{"compound": "Si(110), with one H on each top Si atom, then modified (added HCl: 4.8 per nm²)", "system": "recoil ejection of Cl from the surface, kick along the outward normal to the Cl atom, which has 1 Cl-Si bond to the surface and is outermost, 1.25 nm² cell at 0 K, one trajectory after a recoil of 4.766 eV, the departing fragment being the kicked atoms with any ligands that hung on them, less any that have broken away", "method": "r²SCAN molecular dynamics", "rise of the departing fragment (at 10.27 fs) [Å]": 0.51, "rise of the departing fragment (at 22.5 fs) [Å]": 1.04, "rise of the departing fragment (at 37.9 fs) [Å]": 1.55, "rise of the departing fragment (at 62.1 fs) [Å]": 2.02, "rise of the departing fragment (at 106.1 fs) [Å]": 2.52, "rise of the departing fragment (at 178.22 fs) [Å]": 3.02}
{"compound": "hydroxylated monoclinic HfO₂(-111) (2.3 terminal and 2.3 bridging OH per nm²) with OH replaced by F at 3.1 per nm²", "system": "recoil ejection of HfF from the surface, kick along the outward normal to the group HfF as a whole with ligands that it shared with its neighbours, which has 6 Hf-O and 1 F-Hf bonds to the surface and whose Hf lies 2.66 Å below the highest atom, 1.31 nm² cell at 0 K, one trajectory after a recoil of 22.49 eV, the departing fragment being the kicked atoms with any ligands that hung on them, less any that have broken away", "method": "r²SCAN molecular dynamics", "remark": "may be off, as the trajectory didn't conserve energy well", "rise of the departing fragment (at 100.3 fs) [Å]": 3.53, "rise of the departing fragment (at 121.3 fs) [Å]": 4.03, "rise of the departing fragment (at 145.3 fs) [Å]": 4.52, "rise of the departing fragment (at 173.8 fs) [Å]": 5.02, "rise of the departing fragment (at 200.8 fs) [Å]": 5.51, "rise of the departing fragment (at 229.3 fs) [Å]": 6.02}
{"compound": "α-quartz SiO2(0001) with 9.7 geminal silanols per nm², then modified (added HF: 0.7 per nm²)", "system": "recoil ejection of SiF(OH) from the surface, kick along the outward normal to the group SiF(OH) as a whole, which has 2 Si-O bonds to the surface and whose Si lies 3.17 Å below the highest atom, 1.44 nm² cell at 0 K, one trajectory after a recoil of 18.82 eV, the departing fragment being the kicked atoms with any ligands that hung on them, less any that have broken away", "method": "r²SCAN molecular dynamics", "remark": "may be off, as the trajectory didn't conserve energy well", "rise of the departing fragment (at 138.2 fs) [Å]": 3.51, "rise of the departing fragment (at 175.55 fs) [Å]": 4.01, "rise of the departing fragment (at 218.84 fs) [Å]": 4.51, "rise of the departing fragment (at 251.13 fs) [Å]": 5.02, "rise of the departing fragment (at 281.71 fs) [Å]": 5.51}
{"compound": "β-Si₃N₄(0001) surface with NH₂ and NH densities of 6.0 and 6.0 nm⁻², then with 0.7 nm⁻² of HCl added", "system": "recoil ejection of Si(NH3) from the surface, kick along the outward normal to the group Si(NH3) as a whole, which has 3 Si-N bonds to the surface and whose Si lies 2.70 Å below the highest atom, 1.50 nm² cell at 0 K, one trajectory after a recoil of 33.18 eV, the departing fragment being the kicked atoms with any ligands that hung on them, less any that have broken away", "method": "r²SCAN molecular dynamics", "rise of the departing fragment (at 4.5 fs) [Å]": 0.53, "rise of the departing fragment (at 9 fs) [Å]": 1.02, "rise of the departing fragment (at 14.26 fs) [Å]": 1.55, "rise of the departing fragment (at 19.35 fs) [Å]": 2.02, "rise of the departing fragment (at 25.39 fs) [Å]": 2.54, "rise of the departing fragment (at 31.32 fs) [Å]": 3.02}